Calculated properties

amorphous InGaZnO4, H atom (neighbours Ga at 1.59 Å (which has 3 O), Zn at 1.88 Å (3 O); nearest O at 2.64 and 2.76 Å) at an O vacancy with one H 3.5 Å away (charge 0; as H on metal; the missing O was bonded to 1 In, 1 Ga and 2 Zn; the metals nearest to the vacant site are Zn at 1.6 Å, Ga at 2.1 Å, Zn at 2.2 Å, Zn at 2.2 Å and Zn at 3.6 Å)
functional: LAK on r2SCAN geometries
remark: a learned potential made the glass; this form is never the stable one in HSE06
local s spin magnetization inside the PAW sphere: 0.001 electrons